{"formula": "YCd4O(BO3)3", "sg": "Cm, No. 8", "case": "with r2SCAN cell and atomic positions", "xc": "an optimally tuned hybrid with spin-orbit coupling", "theoretical Eg^dir [eV]": 4.80}